First-principles data

[HSEsol] GaRhFeZr [#216], -0.75% equibiaxial strain in (001): V/N = 14 Å³/atom